With r2SCAN+rVV10, we obtain for the reaction SiCl4(g) → SiCl3* + Cl* (dissociative adsorption; SiCl3 goes to the C atom and Cl to the Si atom) at an atom of a step's edge and the lower terrace's nearest (bare Si and bare C) on H-precovered 4H-SiC(000-1) surface with bilayer steps, bare only where the reaction needs open sites (2.62 nm² supercell) a zero-point correction to the activation barrier (from the adsorbed state) of 0.03 eV, a zero-point correction to the transition-state energy (relative to the separated reactants) of 0.03 eV, a zero-point correction to the adsorption energy before reaction of 0.01 eV and a zero-point correction to the reaction energy (from the separated reactants to the product) of 0.03 eV.

With r2SCAN+rVV10, we obtain for the reaction O-AlMeCl* + NH3 → O-AlCl(NH2)* + CH4 (co-reactant's ligand exchange; following O-H* + AlMe2Cl → O-AlMeCl* + CH4; the grafted Al is bonded to one O and one OH of the surface) on hydroxylated α-cristobalite SiO2(101) with 4.9 single silanols per nm² (1.63 nm² supercell) (remark: the saddle covers only part of the step) a zero-point correction to the activation barrier (from the adsorbed state) of -0.10 eV and a zero-point correction to the transition-state energy (relative to the separated reactants) of 0.03 eV.

With r2SCAN+rVV10, we obtain for the reaction SiH4(g) + Cl* → H* + SiH3Cl(g) (exchange with a surface group; the two bonds swap partners) at a surface Si atom on Cl-terminated Si(001)-(2×1) under +1.5% in-plane strain (2.44 nm² supercell) a zero-point correction to the activation barrier (from the adsorbed state) of 0.01 eV, a zero-point correction to the transition-state energy (relative to the separated reactants) of 0.04 eV, a zero-point correction to the adsorption energy before reaction of 0.02 eV and a zero-point correction to the reaction energy (from the separated reactants to the separated products) of 0.03 eV.

With r2SCAN+rVV10, we obtain for the reaction AsH3(g) → AsH2* + H* (dissociative adsorption) at the two atoms of one dimer (bare Si and bare Si) on clean 2×1-reconstructed Si(001) surface with one Ge impurity just beneath the reaction site (2.36 nm² supercell) a zero-point correction to the activation barrier (from the adsorbed state) of -0.08 eV, a zero-point correction to the transition-state energy (relative to the separated reactants) of -0.01 eV, a zero-point correction to the adsorption energy before reaction of 0.07 eV and a zero-point correction to the reaction energy (from the separated reactants to the product) of 0.07 eV.

Calculations on the reaction O-H* + SiH3(NiPr2) → O-SiH3* + HNiPr2 (first ligand exchange) on hydroxylated α-Al2O3(0001) with 15.3 bridging OH/nm² (1.37 nm² supercell) with r2SCAN+rVV10 yield a zero-point correction to the activation barrier (from the adsorbed state) of -0.10 eV, a zero-point correction to the transition-state energy (relative to the separated reactants) of -0.08 eV, a zero-point correction to the adsorption energy before reaction of 0.02 eV and a zero-point correction to the reaction energy (from the separated reactants to the separated products) of 0.03 eV.

Calculations on the etch step *Hf + *OH + HBr(g) → *Hf-Br + H2O(g) (HBr turning OH into H2O; once the site has reacted with 1 HBr) on clean m-HfO2(-111) (1.31 nm² supercell) with r2SCAN+rVV10 yield a zero-point correction to the activation barrier (from the adsorbed state) of -0.02 eV, a zero-point correction to the transition-state energy (relative to the separated reactants) of 0.03 eV and a zero-point correction to the adsorption energy before reaction of 0.05 eV.

With r2SCAN+rVV10, we obtain for the etch step (*N)2SiF2 + HF(g) + NH3(g) → (*N)SiF3 + *NH + NH3(g) (HF breaking the Si-N back bond, with NH3 as the proton's relay; once the site has reacted with 1 HF; the site also has a dative bond to *NH2) on OH/NH-terminated β-Si3N4(0001) (6.0 OH/nm², 6.0 NH/nm²) (cell area 1.50 nm²) (remark: a lower adsorbed state, with the proton already passed, may exist; a proton is already shared or passed in the adsorbed state; the saddle covers only a later part of the step; the surface is metastable, as it has a lower form) a zero-point correction to the activation barrier (from the adsorbed state) of 0.02 eV.

With r2SCAN+rVV10, we obtain for the etch step (*Ge)GeCl3 + *Ge-Cl → *Ge-*Ge + GeCl4(g), where the two that stay were already bonded before the step (GeCl4 leaving, with a neighbour's Cl; once the site has reacted with 2 Cl2) on Ge(100) 2×1 with both atoms of every dimer bearing one Cl (1.28 nm² supercell) (remark: includes the strain of a crowded layer) a zero-point correction to the activation barrier of -0.03 eV and a zero-point correction to the reaction energy (to the separated products) of -0.03 eV.